Nb occupying a single Si vacancy 2.6 Å below the MnP-type RhSi(011) surface with Si termination (axes chosen so that b < a < c) was studied in rev-vdW-DF2, where its h_Nb above the clean-surface top atomic plane equals -2.25 Å, its Nb displacement from the ideal lattice site equals 0.32 Å, its Nb–Rh nearest-neighbour distance equals 2.41 Å, its Nb–Si nearest-neighbour distance equals 2.86 Å, its Bader net atomic charge Q(Nb) equals 1.40 e and its maximum relaxation distance of any host atom equals 0.51 Å.
Within rev-vdW-DF2, one niobium atom incorporated substitutionally on the silicon sublattice of TiSi2 (C54 phase) 4.6 Å below the Si/Ti-terminated (131) surface (lattice parameters a < b < c) is found to have a h_Nb above the clean-surface top atomic plane of -4.75 Å, a Nb displacement from the ideal lattice site of 0.18 Å, a Nb–Ti nearest-neighbour distance of 2.57 Å, a Nb–Si nearest-neighbour distance of 2.65 Å, a Bader net atomic charge Q(Nb) of 0.32 e and a maximum relaxation distance of any host atom of 0.11 Å.
Nb substituting for one Si atom at a depth of 2.3 Å in Mo/Si-terminated tetragonal MoSi2(110) was studied in rev-vdW-DF2, where its h_Nb above the clean-surface top atomic plane equals -2.02 Å, its Nb displacement from the ideal lattice site equals 0.24 Å, its Nb–Mo nearest-neighbour distance equals 2.51 Å, its Nb–Si nearest-neighbour distance equals 2.66 Å, its Bader net atomic charge Q(Nb) equals 0.85 e and its maximum relaxation distance of any host atom equals 0.35 Å.